Calculated properties

Formula & Theory & Remark & Result \\
\hline
gas-phase reaction AlMeCl2(NH2Me) → AlMeCl2 + MeNH2 & a collision-limit estimate on r2SCAN-D4//PBE0-D3(BJ) & not checked against measurements & upper limit of log10 k∞ (k∞ in s⁻¹) at 200 °C 2.0; upper limit of log10 k∞ (k∞ in s⁻¹) at 300 °C 4.9; upper limit of log10 k∞ (k∞ in s⁻¹) at 400 °C 6.9 \\
gas-phase reaction [Lu(OMe)3]2 → 2 Lu(OMe)3 & a collision-limit estimate on ωB97M(2)//PBE0-D3(BJ) & not checked against measurements & upper limit of log10 k∞ (k∞ in s⁻¹) at 200 °C -12.3; upper limit of log10 k∞ (k∞ in s⁻¹) at 300 °C -6.7; upper limit of log10 k∞ (k∞ in s⁻¹) at 400 °C -2.8 \\
gas-phase reaction Bi(SiH3)3 → Bi(SiH3)2 + SiH3 & a collision-limit estimate on PBE0-D3(BJ) & not checked against measurements & upper limit of log10 k∞ (k∞ in s⁻¹) at 300 °C -1.5; upper limit of log10 k∞ (k∞ in s⁻¹) at 400 °C 1.4 \\
gas-phase reaction WCl2(NMe2)4 → WCl2(NMe2)3 + NMe2 & a collision-limit estimate on PBE0-D3(BJ) & not checked against measurements & upper limit of log10 k∞ (k∞ in s⁻¹) at 200 °C 2.0; upper limit of log10 k∞ (k∞ in s⁻¹) at 300 °C 5.2 \\